Calculated properties

Br4 F10 H4 Si3 Y4 (space group P-1) by r2SCAN with independent particles and HSE06's gap => Abbe value 29.5, polarization-dependent absorption edge shift 1.48 eV, high-frequency dielectric constant ε<sub>∞</sub> in the independent-particle approximation 3.03, theoretical maximum solar cell efficiency for a film 500 nm thick 0.0 %, α(589 nm) 0.00 per μm
PtSnO4 (space group Pnma), temperature: 300 by Boltzmann equation in r2SCAN => Tr(κ<sub>L</sub>)/3 at room temperature from DFT (r2SCAN) and the Boltzmann transport equation 28.85 W/m-K, mean phonon Γ/ω (r2SCAN, 300 K) 0.6 %, relative coherence contribution to the lattice thermal conductivity at room temperature (BTE, r2SCAN) 2.00 %
RbAu (space group Fm-3m) by DFT-r2SCAN => total magnetic moment per atom 0.0 μB/atom
Ba1 K1 O6 Pb1 Ta1 (space group F-43m) by DFT-HSE06 => calculated band gap 3.2 eV
Hg1 Mg2 S3 (space group Fdd2) by DFT-r2SCAN => V/N 24 Å³ per atom
Ag1 Cu3 P8 (space group Pc) by DFT-r2SCAN => formation energy -0.1 eV/atom
Sr2HgGe (space group Fm-3m), (331) surface by DFT-r2SCAN => surface energy γ 0.6 J/m2
Tl3Ni4InO14 (space group R-3m) by r2SCAN+U => modulus of rigidity (G) 104 GPa, Young's modulus E 269 GPa